Ti2O7C2 [P-1] was studied in r2SCAN+D4, where its frequency of the lowest-lying optical mode equals 131 cm^-1, its ω_max(Γ) with LO–TO splitting equals 1687 cm^-1, its total bandwidth of hyperbolic dispersion equals 856 cm^-1 and its wavenumber of the lowest infrared-active vibration equals 131 cm^-1.
ScTaS4 [P2/m] was studied in r2SCAN+rVV10, where its frequency of the lowest-lying optical mode equals -116 cm^-1 and its ω_max(Γ) with LO–TO splitting equals 376 cm^-1.
Within r2SCAN+rVV10, RbTlSb2Te4 [P2/m] is found to have a frequency of the lowest-lying optical mode of 7 cm^-1 and an ω_max(Γ) with LO–TO splitting of 163 cm^-1.
Within r2SCAN+rVV10, ScZnKSe3 [Cmcm] is found to have a frequency of the lowest-lying optical mode of 50 cm^-1, an ω_max(Γ) with LO–TO splitting of 289 cm^-1, a total bandwidth of hyperbolic dispersion of 146 cm^-1 and a wavenumber of the lowest infrared-active vibration of 91 cm^-1.
Within r2SCAN+rVV10, K3TcO2C4N4 [P-1] is found to have a frequency of the lowest-lying optical mode of 77 cm^-1, an ω_max(Γ) with LO–TO splitting of 2193 cm^-1, a total bandwidth of hyperbolic dispersion of 209 cm^-1 and a wavenumber of the lowest infrared-active vibration of 77 cm^-1.
YTlTe2 [R-3m] was studied in r2SCAN+rVV10, where its frequency of the lowest-lying optical mode equals 46 cm^-1, its ω_max(Γ) with LO–TO splitting equals 195 cm^-1 and its ν(Tl) for oscillation in unison with its own images equals 48 cm^-1.
Within r2SCAN+rVV10, InC2N3 [Ama2] is found to have a frequency of the lowest-lying optical mode of 19 cm^-1, an ω_max(Γ) with LO–TO splitting of 2311 cm^-1 and a total bandwidth of hyperbolic dispersion of 318 cm^-1.
AuKSe2 [P4/mbm] was studied in r2SCAN+rVV10, where its frequency of the lowest-lying optical mode equals 24 cm^-1, its ω_max(Γ) with LO–TO splitting equals 243 cm^-1 and its ν(K) for oscillation in unison with its own images equals 106 cm^-1.
Within r2SCAN+rVV10, TaO4Cl [P21] is found to have a frequency of the lowest-lying optical mode of 49 cm^-1, an ω_max(Γ) with LO–TO splitting of 878 cm^-1, a total bandwidth of hyperbolic dispersion of 563 cm^-1 and a wavenumber of the lowest infrared-active vibration of 49 cm^-1.
Bi2YO4Cl [P4/mmm] was studied in r2SCAN+rVV10, where its frequency of the lowest-lying optical mode equals 59 cm^-1, its ω_max(Γ) with LO–TO splitting equals 560 cm^-1 and its total bandwidth of hyperbolic dispersion equals 241 cm^-1.
Within r2SCAN+rVV10, Au2AgRbTe2 [C2/m] is found to have a frequency of the lowest-lying optical mode of 30 cm^-1, an ω_max(Γ) with LO–TO splitting of 215 cm^-1 and a ν(Rb) for oscillation in unison with its own images of 67 cm^-1.
Within r2SCAN+rVV10, alpha-PbO2-type tin dioxide [Pbcn] is found to have a frequency of the lowest-lying optical mode of 144 cm^-1, an ω_max(Γ) with LO–TO splitting of 752 cm^-1 and a total bandwidth of hyperbolic dispersion of 339 cm^-1.
ScICl4 [C2/m] was studied in r2SCAN+rVV10, where its frequency of the lowest-lying optical mode equals 58 cm^-1 and its ω_max(Γ) with LO–TO splitting equals 351 cm^-1.
Within r2SCAN+rVV10, 3R-molybdenum disulfide [R3m] is found to have a frequency of the lowest-lying optical mode of 288 cm^-1 and an ω_max(Γ) with LO–TO splitting of 471 cm^-1.
Within r2SCAN+rVV10, LaO3Cl [Pcca] is found to have a frequency of the lowest-lying optical mode of 72 cm^-1, an ω_max(Γ) with LO–TO splitting of 869 cm^-1, a total bandwidth of hyperbolic dispersion of 301 cm^-1 and a wavenumber of the lowest infrared-active vibration of 72 cm^-1.
Within r2SCAN+rVV10, LaRa2I2Br5 [P21/m] is found to have a frequency of the lowest-lying optical mode of 25 cm^-1 and a highest phonon frequency of 157 cm^-1.